DFT results

## Au on Ru's site in amorphous Ru72B28, mean over sites
r2SCAN results
remark: not checked against measurements; a learned potential made the glass; some hops differ from the host atom's; sites were chosen for an easy hop of the host's atom
binding energy with an adjacent ruthenium vacancy, positive when binding is favorable: 0.42 eV